Calculated properties

crystal; space group; case; method; remark; result
Y6BiO12; R-3; -2.4% uniaxial strain along [0001]; MACE-MPA-0 (machine-learned potential); without LO-TO splitting; ω_max(Γ) 618 cm^-1
Nb10SnPb; C2/m; -0.75% uniaxial strain along [100]; PET-OMAD-S (machine-learned potential); -; V/N 18.2 Å³ per atom
BaNi3Ag2; P6/mmm; on the lattice of BaPt3Ag2; PBEsol+DMFT; -; "maximum long-time d-shell magnetic moment in the paramagnetic phase 0.496 μ_B; maximum instantaneous local moment of a d shell 1.004 μ_B; quasi-particle mass in units of the bare band mass 3.385"
LaCu2Pt3; Cmmm; -; BEEF-vdW; -; formation enthalpy -0.65 eV per atom
CmCo2; Fd-3m; on the lattice of CmPt2; GGA-PBEsol; without LO-TO splitting; ω_max(Γ) 138 cm^-1
Cu2Al5; C2/m; -; r²SCAN; -; "electron-phonon coupling strength λ 0.390; electronic mean free path at T = 300 K 14.25 nm"
Lu2SiSe; P4/mmm; -; HSE; -; theoretical band gap 0.00 eV
γ-TiCu; -; +1.5% shear strain between [100] and [001]; r²SCAN; -; minimum optical phonon frequency ω_min at the Γ point (imaginary modes negative) 178.3 cm^-1